First-principles data

formula	system	functional	remark	mean absolute nuclear quadrupole coupling constant C_Q of oxygen-17 across 31 sites [MHz]	31-site minimum of the magnitude of C_Q = eQV_zz/h for O-17 [MHz]	31-site maximum of the magnitude of C_Q = eQV_zz/h for O-17 [MHz]	variability (1 SD) in the magnitude of the ¹⁷O QCC (C_Q) across 31 sites [MHz]	mean abs(C_Q) of ¹⁷O bonded to 2 Ga and 1 Zn (5 sites) [MHz]	mean abs(C_Q) of ¹⁷O bonded to 2 In and 1 Ga (4 sites) [MHz]
amorphous InGaZnO4 of low density (5.53 g/cm³)	O atom (of those within 4 Å) whose 1s level changes most at an O vacancy (charge 0)	LAK on r2SCAN geometries	such values missed their lab check; a learned potential made the glass; some sites may ionize in a larger cell; some sites include a lasting rearrangement of the glass	4.03	1.91	5.71	0.89	4.61	4.35